According to ωB97M-V//ωB97X-D3(BJ), electron attachment to an isolated B(OH)2 molecule with dissociation into neutral B(OH) and the OH⁻ anion (remark: not checked against measurements) has a thermochemical threshold at 0 K of 2.36 eV.
At the B2GP-PLYP-D3(BJ)//ωB97X-D3(BJ) level, the EI fragmentation Ga(GeH3)Cl2 + e⁻ → [GeH3]⁺ + GaCl2 + 2e⁻ (gas phase) (remark: not checked against measurements) shows a thermochemical threshold at 0 K of 10.80 eV.
At the PBE0-D3(BJ)//ωB97X-D3(BJ) level, e + WF(OH) → F + W(OH)+ + 2e (dissociative ionization, gas phase) (remark: not checked against measurements; a ground state's spin is unsure) shows a thermochemical threshold at 0 K of 13.38 eV.
According to CCSD(T)//ωB97X-D3(BJ), Ir(CO)⁻ formation through loss of neutral NO in DEA to gaseous Ir(CO)(NO) (remark: not checked against measurements; some of this molecule's thresholds have a large triples correction) has a thermochemical threshold at 0 K of 1.17 eV.
According to PBE0-D3(BJ)//ωB97X-D3(BJ), formation of C3H5⁻ (allyl anion) and neutral Rh by DEA to gaseous Rh(allyl) (remark: not checked against measurements; a ground state's spin is unsure; an atom's spin-orbit lowering may be too small) has a thermochemical threshold at 0 K of 2.48 eV.
According to ωB97M-V//ωB97X-D3(BJ), the gas-phase ion-pair formation e⁻ + MoCp(CO)2(NO) → Mo(CO)2(NO)⁺ + Cp⁻ + e⁻ (remark: not checked against measurements) has a thermochemical threshold at 0 K of 9.89 eV.
According to r2SCAN-D4//ωB97X-D3(BJ), the gas-phase dissociative ionization e⁻ + SnH2(iPr) → SnH(iPr)⁺ + H + 2 e⁻ (remark: not checked against measurements) has a thermochemical threshold at 0 K of 9.55 eV.
According to ωB97M-V//ωB97X-D3(BJ), the gas-phase dissociative electron attachment e⁻ + GaMe2(SH) → GaMe(SH) + CH3⁻ (remark: not checked against measurements) has a thermochemical threshold at 0 K of 3.14 eV.